{"compound": "RaBa", "space_group": "Pm-3m", "method": "anisotropic Eliashberg theory in PBEsol", "anisotropic Eliashberg T_c [K]": 0.0}
{"compound": "BiTaBr2F6", "space_group": "C2", "method": "HSE", "theoretical bandgap [eV]": 4.19}
{"compound": "YAuSi", "space_group": "P-6m2", "method": "r²SCAN", "density [g/cc]": 8.36, "signed distance to the hull of all other phases (positive above) [meV atom⁻¹]": 8, "D(E_F) [per eV per atom]": 0.48}
{"compound": "Lu2ZrH2O4", "space_group": "I4/mmm", "method": "r²SCAN", "static ε_r": 26.8}
{"compound": "cubic Na3PSe4", "method": "r2SCAN+rVV10", "net spin moment [Bohr magnetons per atom]": 0.00}
{"compound": "YPd2Si2", "space_group": "I4/mmm", "method": "r²SCAN", "density [g/cc]": 7.00, "signed distance to the hull of all other phases (positive above) [meV atom⁻¹]": -70, "cohesive energy (E_coh) [eV atom⁻¹]": 5.31, "D(E_F) [per eV per atom]": 0.42}
{"compound": "Nb2CN", "space_group": "P63/mmc", "method": "anisotropic Eliashberg theory in PBEsol", "anisotropic Eliashberg T_c [K]": 7.0}
{"compound": "CaB8O6", "space_group": "P-3", "method": "r²SCAN", "density [g/cc]": 2.21, "signed distance to the hull of all other phases (positive above) [meV atom⁻¹]": 342, "cohesive energy (E_coh) [eV atom⁻¹]": 6.24}